DFT results

With DFT (r2SCAN), we obtain for tetragonal TaPdPtCu in I-4m2 a density of states at the Fermi level with spin-orbit coupling of 0.37 per eV per atom. Calculations on tetragonal Ta6MnRu in I4/mmm with DFT (r2SCAN) yield a density of states at the Fermi level with spin-orbit coupling of 0.50 per eV per atom and a cohesive energy E_c including the spin-orbit interaction of 6.97 eV atom⁻¹. Calculations on orthorhombic Cs3GaTe4 in Imm2 with r2SCAN+rVV10 yield a density of states at the Fermi level with spin-orbit coupling of 0.42 per eV per atom. Calculations on tetragonal Cu2TaSe4 in P-42m with r2SCAN+rVV10 yield a density of states at the Fermi level with spin-orbit coupling of 0.61 per eV per atom. Calculations on orthorhombic PtInGa2 in Cmcm with DFT (r2SCAN) yield a density of states at the Fermi level with spin-orbit coupling of 0.25 per eV per atom. Calculations on orthorhombic Y3Pd2Au in Cmmm with DFT (r2SCAN) yield a density of states at the Fermi level with spin-orbit coupling of 0.62 per eV per atom. Calculations on monoclinic Sr4IrZn in C2/c with DFT (r2SCAN) yield a density of states at the Fermi level with spin-orbit coupling of 0.62 per eV per atom. With DFT (r2SCAN), we obtain for SrAu8Al4 in I4/mmm a density of states at the Fermi level with spin-orbit coupling of 0.34 per eV per atom. Calculations on orthorhombic YAu4In in Cmmm with DFT (r2SCAN) yield a density of states at the Fermi level with spin-orbit coupling of 0.38 per eV per atom. Calculations on monoclinic Ca2In3Sn4 in C2/m with DFT (r2SCAN) yield a density of states at the Fermi level with spin-orbit coupling of 0.37 per eV per atom. Calculations on monoclinic Zr2W4Zn3C3 in C2/c with DFT (r2SCAN) yield a density of states at the Fermi level with spin-orbit coupling of 0.38 per eV per atom and a cohesive energy E_c including the spin-orbit interaction of 6.02 eV atom⁻¹. Calculations on cubic Pd7Au in Fm-3m with DFT (r2SCAN) yield a density of states at the Fermi level with spin-orbit coupling of 1.37 per eV per atom.